We ran DFT-r2SCAN on an O atom (bonded to 2 Ga and 2 Zn; 3.80 Å from the defect) at an O vacancy (charge 0; the missing O was bonded to 1 In, 2 Ga and 1 Zn; nearest metals Ga at 1.5 Å, Ga at 1.7 Å, Zn at 2.2 Å, In at 2.4 Å and Ga at 3.5 Å) in amorphous InGaZnO4 (remark: such values missed their lab check; a learned potential made the glass) and found that its ¹⁷O NMR quadrupolar coupling parameter C_Q is -3.18 MHz and its quadrupole asymmetry parameter η is 0.83.